First-principles data

| Compound | System | Method | Result |
|---|---|---|---|
| intermediate in the aqueous cleavage of the Si-Br bond of Si(SiH3)3-Br (a cluster model of silicon after a halogen's etch) by water (helped by H3PO4) | 3 further explicit waters, etchant at 1 mol/L, associative path; at this point: adduct | ωB97M-V/SMD//B3LYP-D4 | Si-Br Wiberg bond order (bond to the leaving group) 0.31; central Si atomic charge (IAO) 0.31 e; IAO charge on the leaving Br -0.66 e; bond order (Wiberg) of the new Si–O linkage 0.43 |
| second transition state in the aqueous cleavage of the Si-Br bond of SiH(SiH3)2-Br (a cluster model of silicon after a halogen's etch) by water (helped by HF) | 3 further explicit waters, etchant at 1 mol/L, associative path; at this point: Si-Br breaks and 2 H transfers | ωB97M-V/SMD//B3LYP-D4 | Si-Br Wiberg bond order (bond to the leaving group) 0.22; central Si atomic charge (IAO) 0.55 e; IAO charge on the leaving Br -0.69 e |
| the second transition state in the aqueous cleavage of the Si-Br bond of Si(SiH3)3-Br (a cluster model of silicon after a halogen's etch) by HF | 2 further explicit waters, etchant at 1 mol/L, associative path; at this point: Si-Br breaks and H transfer | ωB97M-V/SMD//B3LYP-D4 | Si-Br Wiberg bond order (bond to the leaving group) 0.09; central Si atomic charge (IAO) 0.48 e; IAO charge on the leaving Br -0.81 e |